Calculated properties

1. Si2H4O2SSe in Pc: PBEsol hole effective mass mh* harmonically averaged over directions 2.866 m_e
2. C12H12Cl4N2Pd in P-1: r2SCAN+D3(BJ) (remark: doubtful) hole effective mass mh* harmonically averaged over directions 2.337 m_e